DFT results

When Hf2Mn3Co (R-3m, rhombohedral) is calculated with DFT-PBEsol, the magnetic moment is 0.25 μB per atom. We ran EV93 on Mn3Ge (P63/mmc, hexagonal) (+0.8% [1-100] uniaxial strain) and found that its magnetic moment is 1.22 μB per atom. Experimentally, unstrained Mn3Ge (D0_22, I4/mmm) has a saturation moment per atom of 0.23 μB (298 K, composition Mn3.4Ge). When Li2EuGeS4 (I-42m, tetragonal) (biaxially strained by -0.75% in the (100) plane) is calculated with M05-2X, the magnetic moment is 0.88 μB per atom. When MnGe2 (P4/mmm, tetragonal) (antiferromagnetic order between adjacent (110) planes) is calculated with TM, the magnetic moment is 0.00 μB per atom. When Fe3Co3Pd2 (P4mm, tetragonal) (at p = 12 GPa) is calculated with DFT (r2SCAN), the magnetic moment is 1.83 μB per atom. We ran HSEsol on SrCuMnGe2 (I-4m2) (+1% uniaxial strain along [001]) and found that its magnetic moment is 0.83 μB per atom. We ran rVV10 on HfVS4 (P-3m1, trigonal) and found that its magnetic moment is 0.17 μB per atom. We ran OFR2 on Ba2SrFeO6 (I4/m, tetragonal) and found that its magnetic moment is 0.40 μB per atom. When CdMn3Se2Te2 (R3m) (on the lattice of CdZn3Se2Te2) is calculated with r²SCAN+rVV10, the magnetic moment is 1.87 μB per atom. When ZrMn6GaSi5 (P-6m2, hexagonal) is calculated with DFT-PBEsol, the magnetic moment is 0.70 μB per atom. We ran optPBE-vdW on L12 PtNi3 (Pm-3m, cubic) (+3% [110] uniaxial strain) and found that its magnetic moment is 0.60 μB per atom. When unstrained PtNi3 (Cu3Au type, Pm-3m) is measured, the saturation moment per atom is 0.415 μB (0 K, ordered state). We ran r²SCAN+rVV10 on MoMnCu6 (P-6m2) (remark: not the ground state) and found that its magnetic moment is 0.54 μB per atom.